r²SCAN+U predicts that CuGaF5 (Immm, no. 71) has an atomic volume of 12.3 Å3/atom.
r²SCAN gives SmPdIn (P-62m, no. 189) an atomic volume of 22.5 Å3/atom.
r²SCAN predicts that Ti2Rh2Au (P4/mbm, no. 127) has an atomic volume of 15.6 Å3/atom.
r²SCAN predicts that Ag3Zn7Ga (P3m1, no. 156) has an atomic volume of 16.1 Å3/atom.
r²SCAN gives La2Sc3In4 (P2_1/c, no. 14) an atomic volume of 27.6 Å3/atom.
r²SCAN+rVV10 gives Na3PmCl6 (R3) an atomic volume of 26.1 Å3/atom.
r²SCAN predicts that BaRh4S8 (C2/m) has an atomic volume of 18.3 Å3/atom.
r²SCAN predicts that Ba2RhPaO6 (Fm-3m, no. 225) has an atomic volume of 14.9 Å3/atom.